Calculated properties

According to r2SCAN, Zr9Ni2P4 [P4/mbm] has a mean on site force constant (Zr) of 150 N/m, a mean on site force constant (Ni) of 115 N/m and a mean on site force constant (P) of 161 N/m.
At the r2SCAN level, the indium tin oxide In4Sn3O12 [P1] (at 600 kelvin) shows a cubic forces at classical thermal displacements percent of harmonic of 20, a four phonon percent of heat carrying phonons scattering of 24 and a tunnelling percent of conductivity of 42.
According to r²SCAN with spin–orbit coupling, holes in BaHgSn [P63/mmc] (remark: The undoped crystal's own electrons and holes change the coefficient by 10 μV/K or more up to 10²⁰ per cm³ at 300 K, up to 10²⁰ at 600 K and up to 10²⁰ at 900 K, and the second set's often at heavier doping and lower temperature too. Those values, of which some even have their sign reversed, hang on the overlap, and on giving electrons and holes the same relaxation time. r2SCAN can close a real gap. HSE06 gives these bands no gap) has a highest power factor over relaxation time (300 K) of 1.9 ×10¹⁰ W/(m K² s), a highest power factor over relaxation time (600 K) of 7.9 ×10¹⁰ W/(m K² s) and a highest power factor over relaxation time (900 K) of 17 ×10¹⁰ W/(m K² s).
According to r2SCAN, orthorhombic magnesium germanium nitride [Pna2_1] has a rms displacement along one axis (N, 0 K) of 5.0 pm, a rms displacement along one axis (N, 300 K) of 6.5 pm, a rms displacement along one axis (Mg, 0 K) of 4.9 pm, a rms displacement along one axis (Mg, 300 K) of 7.0 pm, a rms displacement along one axis (Ge, 0 K) of 3.3 pm and a rms displacement along one axis (Ge, 300 K) of 5.4 pm.
At the r²SCAN with spin–orbit coupling level, CuPt-ordered GaAs0.5P0.5 shows a undoped conductivity over relaxation time (a, 900 K) of 0.0016 ×10¹⁸ per Ω m s and a undoped conductivity over relaxation time (c, 900 K) of 0.00094 ×10¹⁸ per Ω m s.
At the r2SCAN level, CaAg2SiS4 [I222] shows a refractive indices for light polarised (along a) of 2.531, a refractive indices for light polarised (along b) of 2.297 and a refractive indices for light polarised (along c) of 2.482.
At the r2SCAN level, chalcopyrite GaAlAs2 [I-42d] shows a strongest infrared line of 355 cm-1, a strongest infrared line's intensity of 523 km/mol, a total infrared intensity of 1053 km/mol and a highest polar longitudinal frequency of 377 cm-1.
According to HSE06, mobile holes (h⁺) in NdZnPO [R-3m] has a Seebeck coefficient at 900 K (doping 1e+18 per cm³) of 636 μV/K, a Seebeck coefficient at 900 K (doping 1e+19 per cm³) of 438 μV/K, a Seebeck coefficient at 900 K (doping 1e+20 per cm³) of 241 μV/K and a Seebeck coefficient at 900 K (doping 1e+21 per cm³) of 63 μV/K.
At the r2SCAN level, ordered LiTa0.5Nb0.5O3 [R3] (remark: signs depend on the cell's orientation) shows an electrons' part of the Pockels coefficient (r33) of 3.37 pm/V, an electrons' part of the Pockels coefficient (r51) of 0.77 pm/V, an electrons' part of the Pockels coefficient (r13) of 0.76 pm/V, an electrons' part of the Pockels coefficient (r22) of 0.01 pm/V, an electrons' part of the Pockels coefficient (r11) of -0.08 pm/V and an electrons' part of the Pockels coefficient (r41) of 0.00 pm/V.
According to r²SCAN+U+rVV10, α-VTeO4 [P21/c] (at 600 K) has a frequency below which heat is carried in 100 nm grains (50%) of 68 cm-1 and a frequency below which heat is carried in 100 nm grains (90%) of 394 cm-1.
According to r2SCAN, Ba6Os2ON6 [R-3] has a vibrational free energy (50 K) of 40 meV/atom, a vibrational free energy (100 K) of 35 meV/atom, a vibrational free energy (200 K) of 14 meV/atom, a vibrational free energy (298 K) of -17 meV/atom, a vibrational free energy (600 K) of -153 meV/atom and a vibrational free energy (1000 K) of -390 meV/atom.
At the r²SCAN with spin–orbit coupling level, electrons in Hg2CdS3 [Cc] (remark: The undoped crystal's own electrons and holes change the coefficient by 10 μV/K or more up to 10¹⁸ per cm³ at 600 K and up to 10¹⁸ at 900 K, and the second set's often at heavier doping and lower temperature too. Those values hang on the gap, and on giving electrons and holes the same relaxation time. r2SCAN usually makes a gap too narrow. HSE06 gives these bands a gap of 0.94 eV) shows a highest power factor over relaxation time (with a coefficient of at least 100 microvolt per K, 900 K) of 4.7 ×10¹⁰ W/(m K² s).
According to r²SCAN with spin–orbit coupling, NaTa3N5 [Cmcm] (remark: The undoped crystal's own electrons and holes change the coefficient by 10 μV/K or more up to 10²¹ per cm³ at 300 K, up to 10²¹ at 600 K and up to 10²¹ at 900 K, and the second set's often at heavier doping and lower temperature too. Those values hang on the overlap, and on giving electrons and holes the same relaxation time. r2SCAN can close a real gap. HSE06 gives these bands no gap) has a undoped conductivity over relaxation time (300 K) of 120 ×10¹⁸ per Ω m s, a undoped conductivity over relaxation time (600 K) of 120 ×10¹⁸ per Ω m s and a undoped conductivity over relaxation time (900 K) of 110 ×10¹⁸ per Ω m s.
According to r²SCAN and HSE06, Ag2MnGeS4 [I-4] has a highest polar longitudinal frequency of 401 cm-1.
According to r2SCAN, the scandium gallium nitride Sc2GaN [R-3m] has a resistivity rise at 300 K of 0.38 % per K, a resistivity at 77 K of 5.3 μΩ cm, a resistivity of 8nm wire along best of three axes at 300 K of 39 μΩ cm, a current weighted mean free path at 300 K of 4.4 nm, a Drude lifetime at 300 K of 7.5 fs and an electronic thermal conductivity by Wiedemann Franz at 300 K of 23 W/(m K).
According to HSE06 with spin–orbit coupling, SrCd2As2 [P-3m1] has a undoped conductivity over relaxation time (600 K) of 0.00066 ×10¹⁸ per Ω m s and a undoped conductivity over relaxation time (900 K) of 0.020 ×10¹⁸ per Ω m s.